tetragonal Li6CuCl8 [#139] by r2SCAN+U → average Bader volume of Li 3.6 Å^3, average Bader volume of Cu 10.5 Å^3, average Bader volume of Cl 29.3 Å^3
CaAc2IrO6 [P21/c] by r2SCAN → average Bader volume of Ca 10.5 Å^3, average Bader volume of Ac 21.2 Å^3, average Bader volume of Ir 12.1 Å^3, average Bader volume of O 13.1 Å^3